Calculated properties

Calculations on the (20-5) surface of PdBi2Li8O10 (space group C2/m, monoclinic) (terminated by PdBi2Li8O10 over PdBi2Li8O10, from the bulk band edges) with DFT-HSE06 yield an ionization energy of 6.28 eV.